Computed values

| formula | space group | system | method | remark | result |
|---|---|---|---|---|---|
| Ni3Pt(10-10) surface | R-3m | 5.3 Å film | BEEF-vdW | - | near-Fermi-level density of states (DOS, window half-width ≈ 0.2 eV) 1.647 states/eV per atom; spin polarization near the Fermi level -73.60 %; largest on-site spin moment 0.855 Bohr magnetons |
| Mg2SrAs2(10-11) surface | P-3m1 | 16.9 Å film | r²SCAN | - | ionisation energy 3.94 eV |
| WHfN | P3m1 | - | GGA-PBEsol | - | volume 13.4 Å^3/atom |
| Pb7Se6Te | R-3m | neutral Pb vacancy (site 1 of 4), 42-atom cell, from the pure elements | r²SCAN | - | formation enthalpy 2.31 eV |
| Ag2AsSe3 | Imm2 | - | r²SCAN | - | heat of formation -0.11 eV/atom |
| Ti6CO2 | Pnnm | (001) surface, 4.4 Å film | PBEsol+DMFT | - | largest lasting magnetic moment of any d shell in the paramagnetic regime 0.142 Bohr magnetons; highest instantaneous on-site magnetic moment of the d electrons 1.585 Bohr magnetons; quasiparticle mass renormalization 1.222 |
| Pd13Ag3 | Amm2 | Cu substituting for Pd (site 5 of 7), 1 in 26 | GGA-PBEsol | - | near-Fermi-level density of states (DOS, window half-width ≈ 0.4 eV) 1.362 states/eV per atom |
| SiP | - | neutral antisite P on the Si sublattice (PSi) in a sheet, 64-atom cell, P-rich | r²SCAN | - | formation enthalpy 1.20 eV |
| NbCo3Ni3Al | Amm2 | - | SOGGA | - | near-Fermi-level density of states (DOS, window half-width ≈ 0.4 eV) 1.041 states/eV per atom; spin polarization near the Fermi level -34.10 %; largest on-site spin moment 0.834 Bohr magnetons |
| B2 AlRu | Pm-3m | Rh atom occupying a Ru lattice site (RhRu), 1 in 16 | LDA | - | near-Fermi-level density of states (DOS, window half-width ≈ 0.4 eV) 0.731 states/eV per atom |
| Y2SnC | R-3m | (11-20) surface, 3.6 Å film | r²SCAN | - | nearest-neighbor distance averaged over all atoms 2.464 Å; height difference between the highest and lowest nuclei in the film 1.784 Å; shortest interatomic contact 2.249 Å |
| Ta2ZrSi2 | P4/mbm | W atom occupying a Zr lattice site (WZr), 1 in 6 | SCAN+rVV10 | doubtful: it includes the strain energy of another functional's geometry | substitutional energy 1.75 eV |
| Ga2Zn2Cu7(010) surface | Imm2 | 10.8 Å film | r²SCAN | - | surface energy γ 1.33 J m-2 |
| ScLa2(10-10) surface | R32 | 5.3 Å film | HSE | - | work function 3.03 eV |
| Mo4C3(11-20) surface | R3m | 6.0 Å film | HSE | - | near-Fermi-level density of states (DOS, window half-width ≈ 0.2 eV) 0.384 states/eV per atom |
| Zn4PdPt(110) surface | C2/m | 13.4 Å film | GGA-PBEsol | - | calculated electronic band gap 0.00 eV |
| CaPbSn2S4 | Imma | - | MACE-MPA-0 (machine-learned potential) | - | G_VRH 25.25 GPa; E_Hill 65.82 GPa; Γ-point frequency of the computational cell's topmost phonon branch 243.7 cm-1; Poisson's ratio (Voigt–Reuss–Hill average) 0.303; longitudinal wave velocity of the polycrystalline aggregate 4.243 km/s; polycrystalline shear wave velocity 2.256 km/s |
| Rh3CoAs4S4 | R3 | - | GGA-PBEsol | - | heat of formation -0.66 eV/atom |
| CuPt2Y | P4/mmm | neutral antisite Cu on the Y sublattice (CuY), 32-atom cell | LDA | - | near-Fermi-level density of states (DOS, window half-width ≈ 0.4 eV) 0.224 states/eV per atom |
| SnCd2SiP4(100) surface | I-4 | 8.6 Å film | HISS | - | calculated E_g^dir 1.764 eV |
| WMg3N3 | Cmcm | O atom occupying a N lattice site (ON) (site 1 of 2), 8.33% O | HSE | - | calculated HOMO-LUMO energy gap ΔE_HL 0.000 eV |
| ZnNiCaSr | R3m | - | vdW-DF2 | - | near-Fermi-level density of states (DOS, window half-width ≈ 0.4 eV) 0.695 states/eV per atom |
| CdK2GeSe4(001) surface | I-42m | 6.8 Å film | r²SCAN | - | calculated electronic band gap 0.47 eV |
| Al4P3As | P3m1 | Si atom occupying an As lattice site (SiAs), 1 in 4 | HSE | doubtful: it includes the strain energy of another functional's geometry | substitutional energy 2.54 eV |
| GaAsS3Se | P1 | neutral Ga vacancy (VGa), 36-atom cell, from the pure elements | PET-OMat-S (machine-learned potential) | - | formation enthalpy 2.60 eV |
| Zr2Fe2In | P4/mbm | W substituting for Zr, 1 in 12 | PBEsol+DMFT | - | largest lasting magnetic moment of any d shell in the paramagnetic regime 0.930 Bohr magnetons; highest instantaneous on-site magnetic moment of the d electrons 1.943 Bohr magnetons |
| AuPtLaSi2 | - | (100) film, about 11 Å thick (on the ordered crystal's own axes), with Zn for the outermost Au | GGA-PBEsol | - | near-Fermi-level density of states (DOS, window half-width ≈ 0.2 eV) 0.449 states/eV per atom |
| RhRuSr2O6 | R-3 | neutral interstitial H (H_i), 30-atom cell | r2SCAN50 | doubtful | calculated widest gap in the density of states around E_F 4.365 eV; calculated HOMO-LUMO energy gap ΔE_HL 4.365 eV |
| Zr2Hf3S8Te2 | Cm | sheet, 1 layer | r2SCAN+D3(BJ) | - | calculated E_g^dir 0.360 eV |
| β-FeSO4 | - | Ga atom occupying a Fe lattice site (GaFe), 1 in 8 | HSE | - | calculated HOMO-LUMO energy gap ΔE_HL 0.053 eV; net μ_spin per cell 27 Bohr magnetons; largest on-site spin moment 3.597 Bohr magnetons |
| Pd4La2Sb3As | P-4m2 | neutral Pd vacancy (VPd) (site 2 of 3), 30-atom cell | BEEF-vdW | - | near-Fermi-level density of states (DOS, window half-width ≈ 0.4 eV) 0.446 states/eV per atom |
| H3CdSI3 | P1 | sheet, 1 layer | LDA | doubtful | electron affinity χ 3.19 eV |